Calculated properties

[HSE] tetragonal NiPd2CoFe4 (space group P4/mmm, tetragonal), neutral missing Ni atom (v_Ni), cell size N_atoms = 32: net spin moment of the cell = 62.68 μB, largest spin moment on one atom = 3.397 μB
[HLE16] Ag2SnSe3 (space group Cmc21), (010) surface, 7.3 Å film: ionization potential = 7.00 eV
[SevenNet-l3i5 (machine-learned potential)] orthorhombic Ru2W2NbTa3 (space group Pmm2, orthorhombic), neutral antisite W on the Ta sublattice (W_Ta) (site 1 of 3), 32-atom supercell, referenced to the pure elements: formation energy = 0.56 eV
[HSE] monoclinic PdYGe2 (space group P2_1/m, monoclinic), Zr replacing Y (Zr_Y), 1/8 substitution: density of states within about 0.4 eV of the Fermi level = 0.270 states/eV per atom
[rMS-RPBEl] monoclinic WP4(001) (space group C2/c, monoclinic), d_slab = 5.4 Å: density of states within about 0.2 eV of the Fermi level = 0.550 states/eV per atom
[vdW-DF] cubic Ni4RhNb (space group F-43m, cubic): density of states within about 0.4 eV of the Fermi level = 1.188 states/eV per atom
[r2SCAN+rVV10] orthorhombic Mo13Nb3 (space group Amm2, orthorhombic), Mn replacing Mo (Mn_Mo) (site 6 of 7), 1/26 substitution: density of states within about 0.4 eV of the Fermi level = 0.546 states/eV per atom
[r2SCAN+SOC] BaCu2Ga5 (space group Immm), (010) surface, 17.7 Å film: work function = 4.01 eV
[HSE] tetragonal Cu3Ag2(101) (space group I4/mmm, tetragonal), d_slab = 8.2 Å: density of states within about 0.2 eV of the Fermi level = 0.274 states/eV per atom
[rev-vdW-DF2] tetragonal SnNi6Hf (space group P4/mmm, tetragonal), Cd replacing Sn (Cd_Sn), 1/4 substitution (remark: doubtful: the average over energy may be far from the value at the Fermi level itself, and can even change the other way): density of states within about 0.4 eV of the Fermi level = 0.724 states/eV per atom
[GGA-PBEsol] Ba2NiZn (space group R3m), (11-20) surface, 4.3 Å film: work function = 2.46 eV
[BEEF-vdW] monoclinic Cd3Mg2Se2Te3(010) (space group Cm, monoclinic), d_slab = 8.9 Å: calculated smallest direct gap = 1.842 eV
[EAM (force field)] TiFe2Al5 (space group I4/mmm): elastic constant C44 = 41.32 GPa, Poisson's ratio (Hill average) = 0.322, longitudinal speed of sound in a polycrystal = 5.794 km/s, transverse speed of sound in a polycrystal = 2.967 km/s, elastic Debye temperature = 394.6 K
[HSE] orthorhombic AlIn2P3(110) (space group Cmc2_1, orthorhombic), d_slab = 11.9 Å: ionization potential = 5.86 eV
[GGA-PBEsol] monoclinic CoSrGe2O6 (space group C2/c, monoclinic): bulk modulus = 108 GPa
[HSEsol] rhombohedral Ti2Se3(10-11) (space group R-3c, rhombohedral), d_slab = 10.3 Å: calculated smallest direct gap = 0.373 eV